First-principles data

Crystal & Space group & System & Functional & Remark & Result \\
\hline
monoclinic HfO2 & P21/c & La on Hf's site next to interstitial Li & PBE0 & some electrons of La_Hf–Li_i(-1) may be the host's own & pairing energy for (La(Hf)-Liᵢ)⁻¹ formed from La(Hf)⁻¹ + Liᵢ⁰ (energy cost of separating the pair) 0.20 eV \\
rubidium niobate & P4mm & missing oxygen atom, Wyckoff 2c, x = 0.5, y = 0, z = 0.6 & DD-RSH-CAM & further charges may be stable & (+2/+1) thermodynamic transition level above the valence band edge 4.00 eV; (+2/+1) thermodynamic transition level below the conduction band edge 0.61 eV \\
Cu₂ZnSn₀.₅Ge₀.₅S₄ & I4̄ & randomly mixed alloy & DFT-r2SCAN & - & cell volume per atom 19.2 Å³/atom \\
C40 chromium disilicide(101̄1) surface & - & top layer half a plane of Si, then Si & DFT-r2SCAN & - & surface energy 2.35 J m⁻² \\
Cu3Au-type GeMn₃ & - & neutral missing germanium atom, under germanium-rich conditions & DFT-r2SCAN & ends as Mn on Ge's site beside a vacancy of Mn & unrelaxed E_form 3.14 eV; ΔM_tot 0.1 μB \\
ordered Ag₂Te₀.₅S₂.₅(001) surface & I4/m & top layer Ag₄TeS₅, then Ag₄TeS₅ & DFT-r2SCAN & - & mean in-plane tensile surface stress 0.9 N/m \\
TiVO4 & P21/c & (10-1) surface, ending in 2 O over TiV, from the bulk band edges & r2SCAN+U & - & electron affinity 6.06 eV \\
RbSn2Br5 & I4/mcm & (101) surface, ending in half a plane of Br over Br and Sn & r2SCAN+rVV10 & - & mean in-plane tensile surface stress 0.1 N/m \\
ScNiSi & Pnma & (101) surface, ending in Sc2Si over Ni & DFT-r2SCAN & - & surface energy 1.51 J m⁻² \\
huntite (C₄CaMg₃O₁₂) & - & neutral missing magnesium atom, under magnesium-rich conditions & DFT-r2SCAN & - & formation energy 9.85 eV \\
Sr2GaTaO6 & I4/m & (110) surface, ending in O over GaTaO2, from the bulk band edges & DFT-r2SCAN & - & electron affinity 1.92 eV \\
BaIrSn₃(100) surface & I4mm & top layer BaIrSn₃, then BaIrSn₃ & DFT-r2SCAN & - & mean in-plane tensile surface stress 1.2 N/m \\